Simulation summary

DFT-PBEsol gives YGa3 (Pm-3m) a min. optical phonon freq. at Γ (imag. as negative) of 90.67 1/cm.
GAM predicts that YAu2Al2 (I4/mmm) (remark: doubtful: it relaxed to a cell whose proportions differ from the given one's by over 8%) has a min. optical phonon freq. at Γ (imag. as negative) of 75.02 1/cm.
DFT-PBEsol predicts that Mg3RuAu2 (P4/mmm) has a min. optical phonon freq. at Γ (imag. as negative) of 72.77 1/cm.
EAM (force field) gives FePt3Co8 (P2/m) a min. optical phonon freq. at Γ (imag. as negative) of 56.94 1/cm.
MACE-MPA-0 (machine-learned potential) gives Co2Cu4AgMg (Pmm2) a min. optical phonon freq. at Γ (imag. as negative) of 55.45 1/cm.
BLYP predicts that Zn2N (P42/mnm) has a min. optical phonon freq. at Γ (imag. as negative) of -41.73 1/cm.
DFT-PBEsol predicts that Pb3Sn2HgSe6 (C2/m) has a min. optical phonon freq. at Γ (imag. as negative) of 25.12 1/cm.
DFT-PBEsol predicts that V11Mo (Immm) has a min. optical phonon freq. at Γ (imag. as negative) of 145.3 1/cm.
DFT-PBEsol gives Nb2VCr (P4/mmm) a min. optical phonon freq. at Γ (imag. as negative) of 117.0 1/cm.
DFT-HSE06 predicts that YSc2SnC (P4/mmm) has a min. optical phonon freq. at Γ (imag. as negative) of 96.71 1/cm.
DFT-PBEsol predicts that lutetium polonide (P63/mmc) has a min. optical phonon freq. at Γ (imag. as negative) of 73.16 1/cm.
PET-OMat-S (machine-learned potential) predicts that Sc2Hf2Pd9Pt3 (C2/m) has a min. optical phonon freq. at Γ (imag. as negative) of 80.88 1/cm.